[binary-encounter-Bethe (BEB) theory on G0W0 levels//ωB97X-D3(BJ)] gaseous Mn(CO)2, name: dicarbonylmanganese (remark: not checked against measurements): peak total electron-impact ionization cross section = 11.4 Å², electron energy at the peak of the ionization cross section = 92 eV